Calculated properties

transition state for B diffusion into the stepped Ir(211) surface, 1.4 B atoms/nm², between its most stable site up to 2.15 Å deep and that 2.15 to 4.3 Å deep
functional: rev-vdW-DF2
B height above the topmost atoms of the clean surface: -2.69 Å
distance from the boron atom to its nearest iridium neighbor: 2.00 Å
QTAIM charge of B: 0.53 e